First-principles data

## Be2Ag4SiGeTe8 in Amm2
r2SCAN meta-GGA results
remark: doubtful: it includes the strain energy of another functional's geometry
formation energy from the elements: -0.14 eV per atom

## SrIrCuZn in R3m
HSE06 hybrid DFT results
remark: doubtful: it includes the strain energy of another functional's geometry
formation energy from the elements: -0.21 eV per atom

## Sr6Sb3O2 in I4/mmm
MACE-MPA-0 (machine-learned potential) results
formation energy from the elements: -1.71 eV per atom

## TiPt2 in Immm
r2SCAN meta-GGA results
formation energy from the elements: -0.95 eV per atom

## BaMgIn2Ga2 in P-3m1
DFT-LDA results
remark: doubtful: it includes the strain energy of another functional's geometry
formation energy from the elements: -0.35 eV per atom

## Co2Sn3 in P63/mmc
SevenNet-l3i5 (machine-learned potential) results
formation energy from the elements: -0.05 eV per atom

## In3GaAl4As8 in Pm
DFT-LDA results
remark: doubtful: it includes the strain energy of another functional's geometry
formation energy from the elements: -0.33 eV per atom

## Zn2GeO4 in I-42d
DFT-LDA results
remark: doubtful: it includes the strain energy of another functional's geometry
formation energy from the elements: -1.80 eV per atom